First-principles data

1. InAl3P4 (space group P-43m), cadmium-for-indium substitution, atomically ordered alloy: r2SCAN distance from the Cd atom to its nearest neighbour, P (charge 0) 2.51 Å, displacement of the Cd atom from the lattice site (charge 0) 0.05 Å, distance from the Cd atom to its nearest neighbour, P (charge -1) 2.53 Å, displacement of the Cd atom from the lattice site (charge -1) 0.00 Å
2. InAlP2 (space group P-4m2), cadmium-for-indium substitution: DD-RSH-CAM (remark: this charge state isn't settled) distance from the Cd atom to its nearest neighbour, P (charge 0) 2.53 Å, displacement of the Cd atom from the lattice site (charge 0) 0.06 Å, distance from the Cd atom to its nearest neighbour, P (charge -1) 2.55 Å, displacement of the Cd atom from the lattice site (charge -1) 0.00 Å